Within ωB97X-D3(BJ), the reactant complex of the gas-phase oxidative addition Cu(hfac) + HCl → CuH(hfac)Cl (singlet; hfac: hexafluoroacetylacetonate) is found to have a Cl–H distance (bond broken in the reaction) of 1.29 angstrom, a MBO of the Cl–H bond that breaks in the reaction of 0.94, a Cu–Cl separation for the bond created by the reaction of 2.27 angstrom, a copper-chlorine bond order from Mayer analysis for the bond that the reaction forms of 0.46, a Cu–H separation for the bond created by the reaction of 2.61 angstrom and a copper-hydrogen bond order from Mayer analysis for the bond that the reaction forms of 0.00.